Relaxed structures from a DFT study of C on O's site next to Ta on Hf's site in HfO2 (P21/c)

They can include metastable forms and reference structures, such as a clean host or a free molecule. Learned potentials proposed many of the starting structures, and made any amorphous part.

A periodic cell (CHf47O95Ta, charge +2, net moment 1 μB), relaxed in HSE06:
144
Lattice="-4.2463 10.3485 -5.2284 4.2463 10.3485 5.2284 11.134 -5.1742 -5.2284" pbc="T T T"
Hf 7.742 7.612 -8.993
O 6.355 6.373 -7.923
O 6.659 3.897 -7.712
O 6.71 9.068 -7.725
O 8.524 1.687 -7.064
O 3.45 6.844 -7.065
Hf 5.056 2.749 -6.759
Hf -0.012 7.989 -6.746
Hf 5.116 7.985 -6.75
Ta 7.181 5.242 -6.354
Hf 7.332 0.208 -6.312
Hf 2.22 5.388 -6.319
Hf 2.205 10.565 -6.316
Hf 7.356 10.574 -6.318
C 8.46 6.829 -6.192
O 9.048 -0.878 -6.016
O 3.941 4.272 -6
O 8.91 4.274 -6.03
O -1.213 9.469 -5.987
O 3.921 9.454 -6.028
O 9.106 9.542 -6.033
O 10.901 1.326 -5.351
O 10.884 -3.831 -5.337
O 5.766 1.349 -5.332
O 5.807 6.431 -5.349
O 0.657 6.507 -5.345
O 10.963 6.499 -5.331
O 0.635 11.675 -5.329
O 5.765 11.687 -5.349
O 10.912 11.683 -5.342
O 6.281 3.886 -5.076
O 1.117 9.029 -5.108
O 6.225 9.016 -5.126
O 8.305 6.374 -4.847
O 8.094 0.907 -4.438
O 2.968 6.073 -4.439
O 2.964 11.246 -4.45
O 8.077 11.237 -4.438
O -2.199 11.237 -4.345
Hf 9.862 4.941 -4.157
Hf 9.776 15.289 -4.175
Hf 9.784 -0.196 -4.146
Hf 4.633 4.953 -4.106
Hf 4.652 10.149 -4.148
Hf -0.46 10.152 -4.12
Hf 9.793 10.154 -4.138
Hf 6.898 2.371 -3.676
Hf 12.036 2.359 -3.701
Hf 12.051 7.541 -3.696
Hf 1.767 7.561 -3.704
Hf 6.858 7.622 -3.684
Hf 1.779 12.733 -3.701
Hf 6.877 12.719 -3.715
Hf 12.04 12.696 -3.716
O 8.644 -1.721 -3.4
O 3.464 3.472 -3.378
O 8.562 3.587 -3.394
O -1.656 8.652 -3.394
O 3.485 8.653 -3.397
O 8.581 8.68 -3.4
O 3.486 13.838 -3.395
O 8.608 13.805 -3.411
O -1.671 13.748 -3.309
O 10.456 6.414 -2.756
O 5.33 1.252 -2.718
O 10.451 1.256 -2.734
O 5.329 6.444 -2.737
O 0.194 6.451 -2.729
O 0.195 11.63 -2.706
O 5.322 11.591 -2.727
O 10.452 11.607 -2.727
O 5.349 16.784 -2.728
O 5.814 -1.264 -2.495
O 0.676 3.928 -2.496
O 5.782 3.914 -2.488
O 10.93 3.915 -2.522
O 0.666 9.101 -2.494
O 5.822 9.067 -2.509
O 10.916 9.08 -2.496
O 0.711 14.301 -2.517
O 5.815 14.261 -2.5
O 7.722 6.75 -1.987
O 2.512 1.69 -1.801
O 7.664 1.7 -1.84
O 12.762 1.724 -1.822
O 2.524 6.865 -1.821
O 12.768 6.882 -1.822
O 7.637 12.022 -1.836
O 2.531 12.055 -1.827
O 2.539 17.222 -1.838
Hf -0.904 2.805 -1.542
Hf 4.22 2.791 -1.507
Hf 9.358 2.816 -1.527
Hf -0.917 7.964 -1.547
Hf 4.22 7.962 -1.517
Hf 9.361 7.968 -1.544
Hf 4.242 13.156 -1.522
Hf -0.8 13.2 -1.447
Hf 1.327 0.207 -1.065
Hf 1.336 5.393 -1.091
Hf 6.461 5.377 -1.091
Hf 11.583 5.391 -1.096
Hf 6.449 10.549 -1.072
Hf 1.365 10.571 -1.099
Hf 1.36 15.756 -1.093
O 8.152 4.261 -0.763
O 13.299 4.294 -0.802
O 8.146 9.41 -0.775
O 3.045 9.452 -0.787
O 3.055 14.639 -0.786
O 3.015 4.253 -0.743
O 4.88 6.48 -0.113
O 10.027 6.51 -0.127
O 4.89 11.671 -0.109
O 0.231 3.839 0.109
O 5.356 3.842 0.118
O 10.49 3.853 0.103
O 0.175 9.017 0.101
O 5.364 9.006 0.11
O 10.493 9.027 0.119
O 0.262 14.201 0.127
O 5.377 14.189 0.117
O 0.226 19.366 0.128
O 7.241 6.112 0.74
O 2.067 6.023 0.815
O 12.348 6.064 0.782
O 2.098 11.22 0.801
O 7.218 11.241 0.781
O 2.103 16.418 0.782
Hf 3.784 4.94 1.107
Hf 8.919 4.966 1.086
Hf 3.798 10.13 1.097
Hf 8.915 10.123 1.094
Hf 3.81 15.31 1.084
Hf 6.023 7.548 1.525
Hf 11.151 7.547 1.525
Hf 6.011 12.71 1.537
O 2.605 8.632 1.811
O 2.61 13.825 1.821
O 7.72 8.669 1.851
O 4.448 6.442 2.497
O 4.444 11.606 2.51
O 4.924 9.098 2.74
Hf 3.359 7.968 3.694

A periodic cell (CHf47O95Ta, charge -1), relaxed in HSE06:
144
Lattice="-4.2463 10.3485 -5.2284 4.2463 10.3485 5.2284 11.134 -5.1742 -5.2284" pbc="T T T"
Hf 7.777 7.536 -8.943
O 6.185 6.542 -7.965
C 6.762 3.998 -7.701
O 6.691 9.118 -7.731
O 8.564 1.671 -7.053
O 8.507 6.806 -7.057
O 3.395 6.889 -7.038
Hf 5.166 2.855 -6.774
Hf -0.01 7.975 -6.758
Hf 5.12 7.98 -6.76
Ta 7.302 5.341 -6.389
Hf 7.341 0.223 -6.319
Hf 2.221 5.386 -6.309
Hf 2.216 10.566 -6.313
Hf 7.344 10.566 -6.319
O 9.051 -0.895 -6.014
O 3.905 4.278 -5.989
O 9.025 4.332 -6.033
O 9.036 9.436 -6.017
O -1.186 9.477 -6.04
O 3.924 9.479 -6.019
O 5.793 6.457 -5.396
O 10.913 -3.843 -5.347
O 10.901 1.334 -5.345
O 5.79 1.352 -5.332
O 0.642 6.505 -5.341
O 10.892 6.502 -5.339
O 0.647 11.682 -5.34
O 5.771 11.669 -5.348
O 10.877 11.674 -5.345
O 6.269 3.891 -5.062
O 1.122 9.017 -5.112
O 6.236 8.994 -5.116
O -2.148 11.239 -4.456
O 8.097 0.892 -4.436
O 8.078 6.038 -4.417
O 2.964 6.069 -4.433
O 2.957 11.23 -4.425
O 8.091 11.22 -4.442
Hf 9.8 -0.212 -4.14
Hf 4.67 4.956 -4.136
Hf 9.784 4.97 -4.136
Hf -0.455 10.128 -4.146
Hf 4.674 10.133 -4.141
Hf 9.807 10.129 -4.135
Hf 9.847 15.298 -4.104
Hf 6.903 2.377 -3.699
Hf 12.02 2.378 -3.702
Hf 1.77 7.548 -3.697
Hf 6.918 7.531 -3.714
Hf 12.026 7.539 -3.694
Hf 1.769 12.719 -3.693
Hf 6.915 12.715 -3.69
Hf 11.992 12.769 -3.682
O 8.6 -1.68 -3.396
O 3.48 3.478 -3.392
O 8.622 3.463 -3.406
O -1.592 8.604 -3.439
O 3.486 8.645 -3.407
O 8.618 8.635 -3.404
O -1.651 13.811 -3.389
O 3.478 13.817 -3.407
O 8.566 13.843 -3.412
O 5.328 1.262 -2.727
O 10.451 1.269 -2.732
O 0.21 6.431 -2.724
O 5.335 6.439 -2.746
O 10.457 6.426 -2.723
O 0.196 11.598 -2.725
O 5.311 11.608 -2.731
O 10.453 11.561 -2.722
O 5.328 16.781 -2.729
O 5.799 -1.248 -2.496
O 0.676 3.917 -2.492
O 5.795 3.918 -2.478
O 10.936 3.916 -2.492
O 0.688 9.092 -2.492
O 5.809 9.098 -2.505
O 10.941 9.071 -2.492
O 0.661 14.257 -2.484
O 5.793 14.269 -2.494
O 2.523 1.707 -1.829
O 7.646 1.71 -1.816
O 12.776 1.693 -1.83
O 2.53 6.874 -1.82
O 7.642 6.884 -1.811
O 12.782 6.867 -1.819
O 7.65 12.037 -1.843
O 2.513 12.054 -1.813
O 2.518 17.234 -1.819
Hf -0.893 2.8 -1.524
Hf 4.23 2.802 -1.519
Hf 9.365 2.803 -1.523
Hf -0.91 7.98 -1.536
Hf 4.243 7.98 -1.533
Hf 9.365 7.973 -1.52
Hf -0.908 13.135 -1.52
Hf 4.233 13.149 -1.526
Hf 1.335 0.208 -1.098
Hf 1.333 5.393 -1.086
Hf 6.461 5.39 -1.084
Hf 11.605 5.38 -1.063
Hf 1.329 10.56 -1.084
Hf 6.475 10.576 -1.1
Hf 1.333 15.744 -1.071
O 3.039 4.285 -0.778
O 8.168 4.292 -0.793
O 13.294 4.269 -0.783
O 3.044 9.463 -0.797
O 8.18 9.469 -0.793
O 3.045 14.639 -0.8
O 4.887 6.501 -0.12
O 10.01 6.503 -0.111
O 4.891 11.677 -0.117
O 0.258 19.358 0.042
O 0.238 3.844 0.117
O 5.358 3.846 0.131
O 10.477 3.839 0.117
O 0.212 9.02 0.111
O 5.365 9.011 0.104
O 10.492 9.02 0.119
O 0.23 14.181 0.118
O 5.357 14.192 0.119
O 2.079 6.056 0.797
O 7.205 6.051 0.798
O 12.33 6.065 0.807
O 2.078 11.222 0.795
O 7.21 11.235 0.791
O 2.071 16.375 0.793
Hf 3.786 4.954 1.099
Hf 8.921 4.957 1.091
Hf 3.798 10.13 1.078
Hf 8.925 10.141 1.084
Hf 3.776 15.315 1.087
Hf 6.022 7.547 1.523
Hf 11.154 7.543 1.53
Hf 6.02 12.724 1.526
O 2.601 8.645 1.814
O 7.737 8.641 1.811
O 2.61 13.803 1.821
O 4.453 6.428 2.495
O 4.451 11.602 2.494
O 4.928 9.092 2.699
Hf 3.354 7.979 3.696

A periodic cell (CHf47O95Ta, charge -2, net moment 1 μB), relaxed in HSE06:
144
Lattice="-4.2463 10.3485 -5.2284 4.2463 10.3485 5.2284 11.134 -5.1742 -5.2284" pbc="T T T"
Hf 7.786 7.529 -8.932
O 6.167 6.54 -7.974
C 6.765 3.967 -7.727
O 6.693 9.118 -7.73
O 8.587 1.631 -7.067
O 8.531 6.85 -7.078
O 3.391 6.894 -7.031
Hf 5.185 2.872 -6.788
Hf -0.009 7.975 -6.76
Hf 5.134 7.972 -6.748
Ta 7.273 5.372 -6.35
Hf 7.345 0.222 -6.325
Hf 2.224 5.385 -6.305
Hf 2.217 10.564 -6.313
Hf 7.344 10.569 -6.318
O 9.046 -0.913 -6.003
O 3.901 4.283 -5.986
O 9.053 4.306 -6.019
O -1.178 9.48 -6.046
O 3.927 9.478 -6.017
O 9.046 9.458 -6.027
O 10.922 -3.843 -5.35
O 5.794 1.339 -5.335
O 10.903 1.336 -5.342
O 0.635 6.507 -5.346
O 5.706 6.507 -5.312
O 10.892 6.504 -5.339
O 0.651 11.684 -5.344
O 5.767 11.673 -5.347
O 10.866 11.677 -5.347
O 1.126 9.016 -5.112
O 6.25 9.018 -5.116
O 6.251 3.869 -5.048
O -2.141 11.234 -4.462
O 8.102 0.894 -4.44
O 8.054 6.024 -4.427
O 2.94 6.051 -4.417
O 2.956 11.228 -4.424
O 8.091 11.226 -4.441
Hf 9.779 4.957 -4.153
Hf 9.801 -0.218 -4.137
Hf 4.674 4.96 -4.139
Hf -0.455 10.123 -4.144
Hf 4.674 10.134 -4.144
Hf 9.808 10.131 -4.138
Hf 9.863 15.287 -4.089
Hf 6.897 2.373 -3.706
Hf 12.02 2.378 -3.702
Hf 1.766 7.544 -3.695
Hf 6.901 7.532 -3.717
Hf 12.022 7.537 -3.696
Hf 1.767 12.722 -3.694
Hf 6.914 12.717 -3.684
Hf 11.976 12.795 -3.667
O 8.596 -1.676 -3.388
O 3.477 3.472 -3.391
O 8.612 3.466 -3.397
O -1.581 8.598 -3.442
O 3.49 8.639 -3.409
O 8.62 8.627 -3.417
O -1.641 13.816 -3.412
O 3.479 13.815 -3.411
O 8.529 13.868 -3.401
O 5.326 1.261 -2.73
O 10.449 1.268 -2.731
O 0.222 6.418 -2.727
O 5.329 6.434 -2.715
O 10.455 6.423 -2.729
O 10.446 11.548 -2.718
O 0.206 11.596 -2.733
O 5.304 11.605 -2.73
O 5.328 16.782 -2.732
O 5.797 -1.245 -2.496
O 0.676 3.908 -2.487
O 5.795 3.917 -2.473
O 10.933 3.913 -2.493
O 0.695 9.09 -2.49
O 5.811 9.097 -2.509
O 10.943 9.063 -2.492
O 0.667 14.262 -2.491
O 5.783 14.271 -2.49
O 2.523 1.709 -1.829
O 7.645 1.706 -1.814
O 12.774 1.701 -1.83
O 2.527 6.883 -1.809
O 7.644 6.878 -1.819
O 12.785 6.858 -1.823
O 7.645 12.033 -1.844
O 2.513 12.056 -1.814
O 2.519 17.235 -1.822
Hf -0.891 2.796 -1.52
Hf 4.227 2.804 -1.521
Hf 9.362 2.805 -1.523
Hf -0.922 7.988 -1.531
Hf 4.242 7.979 -1.532
Hf 9.365 7.966 -1.528
Hf -0.921 13.134 -1.533
Hf 4.231 13.15 -1.525
Hf 1.335 0.205 -1.101
Hf 1.329 5.393 -1.085
Hf 6.458 5.39 -1.083
Hf 11.608 5.377 -1.06
Hf 1.325 10.56 -1.086
Hf 6.478 10.578 -1.103
Hf 1.329 15.746 -1.063
O 3.045 4.296 -0.787
O 8.163 4.29 -0.791
O 13.291 4.261 -0.779
O 3.049 9.472 -0.803
O 8.18 9.464 -0.799
O 3.043 14.636 -0.805
O 4.888 6.504 -0.111
O 10.003 6.499 -0.117
O 4.893 11.677 -0.119
O 0.271 19.362 0.014
O 0.24 3.848 0.119
O 5.359 3.848 0.129
O 10.471 3.84 0.115
O 0.24 9.023 0.121
O 5.366 9.01 0.099
O 10.491 9.012 0.118
O 0.232 14.183 0.121
O 5.351 14.189 0.12
O 2.081 6.058 0.799
O 7.206 6.051 0.797
O 12.32 6.065 0.806
O 2.083 11.227 0.791
O 7.209 11.23 0.791
O 2.072 16.367 0.785
Hf 3.792 4.959 1.098
Hf 8.922 4.957 1.09
Hf 3.8 10.131 1.073
Hf 8.93 10.14 1.078
Hf 3.768 15.317 1.087
Hf 6.022 7.549 1.523
Hf 11.16 7.539 1.531
Hf 6.022 12.725 1.526
O 2.605 8.647 1.811
O 7.74 8.639 1.806
O 2.609 13.8 1.824
O 4.453 6.432 2.497
O 4.452 11.599 2.491
O 4.933 9.093 2.687
Hf 3.357 7.982 3.696

A periodic cell (CHf47O95Ta, charge +2, net moment 1 μB), relaxed in DD-r2SCAN (22% exact exchange):
144
Lattice="-4.2408 10.328 -5.2028 4.2408 10.328 5.2028 11.0645 -5.164 -5.2028" pbc="T T T"
Hf 7.677 7.598 -8.954
O 6.293 6.363 -7.88
O 6.611 3.892 -7.682
O 6.663 9.052 -7.693
O 8.447 1.707 -7.012
O 3.399 6.85 -7.015
Hf 5.014 2.742 -6.727
Hf -0.029 7.97 -6.714
Hf 5.075 7.966 -6.718
Hf 7.277 0.206 -6.284
Ta 7.132 5.23 -6.325
Hf 2.189 5.374 -6.29
Hf 2.176 10.54 -6.287
Hf 7.302 10.551 -6.289
C 8.385 6.837 -6.145
O 9.001 -0.855 -6.007
O 3.918 4.284 -5.99
O 8.862 4.287 -6.026
O -1.21 9.471 -5.977
O 3.899 9.454 -6.017
O 9.062 9.548 -6.026
O 10.809 -3.821 -5.308
O 5.716 1.349 -5.302
O 10.826 1.328 -5.322
O 5.757 6.419 -5.321
O 0.632 6.496 -5.316
O 10.889 6.489 -5.303
O 0.611 11.654 -5.3
O 5.716 11.666 -5.32
O 10.837 11.664 -5.311
O 6.241 3.876 -5.06
O 1.103 9.009 -5.09
O 6.187 8.997 -5.106
O 8.239 6.343 -4.805
O 8.029 0.887 -4.401
O 2.926 6.04 -4.4
O 2.923 11.203 -4.411
O 8.011 11.194 -4.401
O -2.214 11.196 -4.308
Hf 9.719 15.264 -4.155
Hf 9.727 -0.192 -4.127
Hf 4.6 4.946 -4.087
Hf 9.804 4.938 -4.139
Hf -0.467 10.135 -4.102
Hf 4.621 10.132 -4.128
Hf 9.736 10.137 -4.12
Hf 6.851 2.369 -3.66
Hf 11.965 2.359 -3.685
Hf 1.747 7.55 -3.687
Hf 11.981 7.53 -3.68
Hf 6.816 7.606 -3.672
Hf 1.759 12.711 -3.684
Hf 6.832 12.697 -3.699
Hf 11.968 12.675 -3.7
O 8.609 -1.738 -3.403
O 3.453 3.444 -3.382
O 8.519 3.568 -3.396
O -1.642 8.614 -3.399
O 3.473 8.615 -3.401
O 8.544 8.646 -3.402
O 3.473 13.791 -3.396
O 8.57 13.759 -3.414
O -1.662 13.704 -3.307
O 5.289 1.248 -2.701
O 10.386 1.252 -2.719
O 0.179 6.436 -2.712
O 5.29 6.429 -2.721
O 10.391 6.4 -2.739
O 0.18 11.605 -2.69
O 5.282 11.568 -2.711
O 10.387 11.582 -2.71
O 5.308 16.751 -2.711
O 5.786 -1.259 -2.489
O 0.673 3.923 -2.491
O 5.753 3.908 -2.481
O 10.876 3.91 -2.517
O 0.663 9.086 -2.489
O 5.792 9.053 -2.501
O 10.864 9.065 -2.491
O 5.787 14.236 -2.495
O 0.705 14.274 -2.509
O 7.668 6.752 -1.962
O 2.479 1.708 -1.775
O 7.609 1.714 -1.816
O 12.678 1.745 -1.796
O 2.492 6.873 -1.795
O 12.686 6.891 -1.796
O 7.58 12.019 -1.811
O 2.498 12.053 -1.799
O 2.506 17.209 -1.809
Hf -0.902 2.797 -1.535
Hf 4.197 2.782 -1.501
Hf 9.311 2.808 -1.52
Hf -0.913 7.944 -1.543
Hf 4.198 7.944 -1.511
Hf 9.314 7.95 -1.538
Hf 4.219 13.127 -1.515
Hf -0.799 13.17 -1.442
Hf 1.316 0.203 -1.063
Hf 1.324 5.38 -1.088
Hf 6.424 5.363 -1.086
Hf 11.523 5.377 -1.092
Hf 1.354 10.547 -1.095
Hf 6.412 10.525 -1.069
Hf 1.348 15.722 -1.088
O 3.012 4.264 -0.758
O 8.122 4.269 -0.774
O 13.248 4.308 -0.818
O 8.116 9.41 -0.789
O 3.045 9.456 -0.804
O 3.053 14.631 -0.801
O 4.849 6.469 -0.108
O 9.971 6.499 -0.123
O 4.859 11.65 -0.105
O 0.236 3.83 0.1
O 5.336 3.832 0.113
O 10.447 3.844 0.096
O 0.181 9 0.093
O 5.345 8.986 0.105
O 10.449 9.008 0.112
O 0.268 14.171 0.12
O 5.358 14.158 0.11
O 0.233 19.327 0.121
O 2.043 5.991 0.829
O 12.276 6.032 0.795
O 7.195 6.081 0.754
O 2.074 11.174 0.816
O 7.171 11.2 0.793
O 2.079 16.363 0.797
Hf 3.769 4.934 1.102
Hf 8.882 4.959 1.08
Hf 3.785 10.113 1.091
Hf 8.876 10.106 1.088
Hf 3.796 15.283 1.077
Hf 5.995 7.536 1.518
Hf 11.1 7.536 1.516
Hf 5.985 12.688 1.527
O 2.613 8.593 1.781
O 7.701 8.633 1.825
O 2.62 13.776 1.791
O 4.427 6.426 2.489
O 4.423 11.581 2.501
O 4.914 9.082 2.721
Hf 3.354 7.95 3.675

A periodic cell (CHf47O95Ta, charge -1), relaxed in DD-r2SCAN (22% exact exchange):
144
Lattice="-4.2408 10.328 -5.2028 4.2408 10.328 5.2028 11.0645 -5.164 -5.2028" pbc="T T T"
Hf 7.712 7.526 -8.9
O 6.127 6.529 -7.924
C 6.711 3.994 -7.667
O 6.643 9.101 -7.699
O 8.492 1.684 -7.005
O 8.436 6.81 -7.009
O 3.345 6.895 -6.986
Hf 5.121 2.846 -6.741
Hf -0.028 7.957 -6.725
Hf 5.077 7.962 -6.726
Ta 7.247 5.326 -6.358
Hf 7.286 0.22 -6.29
Hf 2.189 5.373 -6.278
Hf 2.185 10.542 -6.283
Hf 7.288 10.543 -6.289
O 9.003 -0.874 -6.002
O 3.878 4.285 -5.974
O 8.975 4.339 -6.016
O 8.988 9.437 -6.005
O -1.183 9.479 -6.029
O 3.902 9.482 -6.008
O 5.743 6.447 -5.363
O 10.839 -3.833 -5.318
O 10.826 1.334 -5.315
O 5.74 1.352 -5.303
O 0.616 6.495 -5.31
O 10.817 6.491 -5.308
O 5.721 11.65 -5.317
O 0.622 11.662 -5.31
O 10.802 11.654 -5.316
O 1.108 8.999 -5.094
O 6.198 8.976 -5.097
O 6.229 3.882 -5.042
O 8.03 0.872 -4.398
O 2.922 6.038 -4.394
O 8.013 6.008 -4.375
O -2.161 11.201 -4.421
O 2.915 11.188 -4.386
O 8.024 11.179 -4.404
Hf 9.742 -0.208 -4.12
Hf 4.637 4.951 -4.116
Hf 9.726 4.963 -4.115
Hf -0.464 10.112 -4.127
Hf 4.641 10.117 -4.122
Hf 9.749 10.114 -4.115
Hf 9.787 15.274 -4.087
Hf 6.857 2.376 -3.681
Hf 11.949 2.377 -3.686
Hf 1.749 7.537 -3.681
Hf 6.871 7.52 -3.696
Hf 11.955 7.529 -3.677
Hf 1.748 12.698 -3.676
Hf 6.868 12.694 -3.674
Hf 11.925 12.746 -3.668
O 8.561 -1.694 -3.396
O 8.584 3.437 -3.407
O 3.467 3.453 -3.393
O -1.582 8.57 -3.44
O 3.473 8.608 -3.409
O 8.58 8.6 -3.405
O -1.639 13.767 -3.39
O 3.466 13.77 -3.41
O 8.528 13.797 -3.415
O 5.288 1.259 -2.709
O 10.386 1.265 -2.714
O 0.195 6.417 -2.706
O 5.294 6.425 -2.727
O 10.392 6.413 -2.704
O 10.388 11.538 -2.705
O 0.181 11.574 -2.708
O 5.271 11.583 -2.713
O 5.288 16.746 -2.711
O 5.77 -1.243 -2.489
O 0.672 3.913 -2.487
O 5.766 3.913 -2.472
O 10.882 3.912 -2.486
O 0.683 9.078 -2.486
O 5.781 9.083 -2.499
O 10.886 9.057 -2.486
O 0.658 14.232 -2.478
O 5.763 14.243 -2.488
O 2.491 1.725 -1.804
O 7.589 1.728 -1.789
O 12.695 1.71 -1.805
O 2.499 6.882 -1.793
O 7.585 6.893 -1.784
O 12.701 6.874 -1.794
O 7.593 12.033 -1.819
O 2.481 12.052 -1.787
O 2.486 17.221 -1.793
Hf -0.891 2.792 -1.518
Hf 4.206 2.794 -1.512
Hf 9.316 2.795 -1.516
Hf -0.908 7.961 -1.529
Hf 4.219 7.962 -1.526
Hf 9.316 7.955 -1.513
Hf -0.906 13.107 -1.514
Hf 4.21 13.121 -1.519
Hf 1.325 0.206 -1.095
Hf 1.322 5.38 -1.081
Hf 6.425 5.377 -1.08
Hf 11.543 5.368 -1.06
Hf 1.318 10.537 -1.08
Hf 6.439 10.553 -1.096
Hf 1.322 15.709 -1.068
O 3.036 4.297 -0.793
O 8.14 4.306 -0.809
O 13.241 4.283 -0.801
O 3.042 9.466 -0.813
O 8.153 9.471 -0.808
O 3.042 14.632 -0.816
O 4.857 6.491 -0.115
O 9.955 6.494 -0.106
O 4.861 11.657 -0.113
O 0.263 19.318 0.037
O 0.243 3.836 0.11
O 5.339 3.837 0.124
O 10.433 3.831 0.11
O 0.219 9.001 0.105
O 5.346 8.993 0.097
O 10.448 9.001 0.112
O 0.235 14.152 0.111
O 5.337 14.163 0.113
O 2.057 6.026 0.81
O 7.158 6.019 0.811
O 12.258 6.035 0.819
O 2.056 11.181 0.807
O 7.164 11.195 0.803
O 2.049 16.323 0.806
Hf 3.773 4.949 1.093
Hf 8.883 4.951 1.085
Hf 3.785 10.115 1.072
Hf 8.887 10.126 1.078
Hf 3.763 15.288 1.082
Hf 5.996 7.536 1.513
Hf 11.102 7.532 1.522
Hf 5.994 12.703 1.517
O 2.609 8.609 1.785
O 7.719 8.605 1.784
O 2.617 13.757 1.792
O 4.433 6.414 2.487
O 4.431 11.578 2.485
O 4.918 9.078 2.68
Hf 3.351 7.961 3.677

A periodic cell (CHf47O95Ta, charge -2, net moment 1 μB), relaxed in DD-r2SCAN (22% exact exchange):
144
Lattice="-4.2408 10.328 -5.2028 4.2408 10.328 5.2028 11.0645 -5.164 -5.2028" pbc="T T T"
Hf 7.72 7.517 -8.887
O 6.105 6.53 -7.935
C 6.708 3.963 -7.697
O 6.644 9.104 -7.697
O 8.515 1.645 -7.017
O 3.341 6.9 -6.979
O 8.459 6.858 -7.028
Hf 5.139 2.863 -6.754
Hf -0.026 7.957 -6.726
Hf 5.09 7.955 -6.715
Hf 7.289 0.219 -6.295
Hf 2.192 5.373 -6.274
Ta 7.222 5.352 -6.316
Hf 2.187 10.541 -6.282
Hf 7.289 10.546 -6.287
O 8.999 -0.892 -5.99
O 3.874 4.292 -5.971
O 9.01 4.307 -5.997
O -1.175 9.483 -6.034
O 3.904 9.48 -6.004
O 9 9.461 -6.015
O 10.848 -3.833 -5.322
O 5.744 1.338 -5.305
O 10.829 1.336 -5.311
O 0.611 6.498 -5.313
O 5.663 6.503 -5.281
O 10.819 6.494 -5.308
O 0.627 11.664 -5.312
O 5.717 11.653 -5.315
O 10.793 11.658 -5.315
O 1.112 8.998 -5.092
O 6.213 9 -5.096
O 6.206 3.857 -5.024
O 8.037 0.876 -4.401
O 2.9 6.021 -4.378
O 7.993 5.996 -4.384
O -2.155 11.197 -4.426
O 2.914 11.186 -4.383
O 8.025 11.186 -4.402
Hf 9.743 -0.213 -4.116
Hf 9.722 4.95 -4.13
Hf 4.641 4.954 -4.117
Hf -0.462 10.109 -4.124
Hf 4.642 10.118 -4.123
Hf 9.751 10.116 -4.117
Hf 9.803 15.263 -4.073
Hf 6.852 2.372 -3.686
Hf 11.952 2.377 -3.684
Hf 1.747 7.534 -3.677
Hf 6.855 7.522 -3.698
Hf 11.953 7.527 -3.679
Hf 1.747 12.701 -3.675
Hf 6.866 12.696 -3.668
Hf 11.91 12.773 -3.653
O 8.555 -1.687 -3.387
O 3.465 3.448 -3.391
O 8.573 3.442 -3.394
O -1.568 8.565 -3.443
O 3.478 8.602 -3.41
O 8.582 8.593 -3.416
O -1.628 13.772 -3.411
O 3.468 13.768 -3.412
O 8.49 13.822 -3.405
O 5.286 1.258 -2.711
O 10.385 1.265 -2.712
O 0.208 6.404 -2.708
O 5.289 6.42 -2.697
O 10.391 6.41 -2.709
O 10.382 11.526 -2.701
O 0.191 11.573 -2.713
O 5.264 11.58 -2.711
O 5.288 16.748 -2.713
O 5.769 -1.239 -2.489
O 0.673 3.905 -2.48
O 5.766 3.912 -2.464
O 10.879 3.909 -2.486
O 10.889 9.049 -2.485
O 0.691 9.076 -2.483
O 5.782 9.081 -2.502
O 0.665 14.237 -2.483
O 5.755 14.245 -2.483
O 2.492 1.727 -1.803
O 7.589 1.723 -1.785
O 12.694 1.719 -1.804
O 2.496 6.891 -1.782
O 7.587 6.887 -1.79
O 12.704 6.866 -1.798
O 7.588 12.03 -1.819
O 2.481 12.055 -1.786
O 2.487 17.223 -1.795
Hf -0.888 2.788 -1.513
Hf 4.205 2.797 -1.513
Hf 9.313 2.797 -1.515
Hf 9.317 7.949 -1.519
Hf -0.916 7.969 -1.523
Hf 4.219 7.961 -1.524
Hf -0.919 13.106 -1.524
Hf 4.208 13.122 -1.517
Hf 1.326 0.205 -1.097
Hf 1.32 5.379 -1.08
Hf 6.422 5.377 -1.078
Hf 11.546 5.366 -1.056
Hf 1.315 10.537 -1.08
Hf 6.442 10.555 -1.097
Hf 1.319 15.713 -1.059
O 3.043 4.309 -0.8
O 8.135 4.303 -0.804
O 13.238 4.275 -0.798
O 3.048 9.476 -0.818
O 8.152 9.466 -0.812
O 3.042 14.631 -0.82
O 4.858 6.495 -0.105
O 9.947 6.49 -0.111
O 4.864 11.657 -0.113
O 0.276 19.322 0.01
O 0.246 3.839 0.113
O 5.34 3.839 0.124
O 10.426 3.832 0.11
O 0.251 9.004 0.116
O 5.348 8.992 0.094
O 10.447 8.993 0.112
O 0.238 14.155 0.115
O 5.332 14.161 0.115
O 2.06 6.027 0.812
O 7.158 6.02 0.813
O 12.249 6.036 0.818
O 2.063 11.186 0.805
O 7.164 11.19 0.804
O 2.051 16.315 0.8
Hf 3.779 4.954 1.094
Hf 8.884 4.952 1.086
Hf 3.787 10.116 1.068
Hf 8.892 10.125 1.072
Hf 3.756 15.291 1.083
Hf 5.997 7.538 1.515
Hf 11.108 7.53 1.524
Hf 5.996 12.705 1.518
O 2.614 8.61 1.783
O 7.722 8.603 1.78
O 2.617 13.754 1.796
O 4.433 6.418 2.49
O 4.433 11.576 2.483
O 4.925 9.08 2.669
Hf 3.355 7.964 3.677
